DFT results

reaction Rh(C2H4)2(Cp)* → Rh(C2H4)(Cp)* + C2H4* on Rh(111) precovered with 10.2 O per nm², surface cell area 1.57 nm²
functional: rev-vdW-DF2
Rh–C distance in the transition state, breaking bond: 2.67 angstrom
imaginary frequency of the transition state (magnitude, rigid slab): 60 1/cm
net atomic Bader charges summed over the adsorbate in the transition state: 1.09 e
ZPVE correction to the forward barrier height: -0.06 eV

aqueous In-Sb scission with HCl as the etching species (InCl2(H2O)-SbH2 cluster for InSb), explicit solvation by 3 extra waters, 1 molar etchant in preassociated form, bond from metal to entering group formed first
functional: r²SCAN-D4/SMD//B3LYP-D4
remark: this method missed its lab check; the change with temperature is unreliable; the metal has fewer neighbors than in many solids, so may react far more easily than its film; the metal may hold too few waters; ωB97M-V's barriers on metals are below measured ones
log10 k (Eyring, per bond, k in s⁻¹, 80 °C, 1 M preassociated etchant): 1.3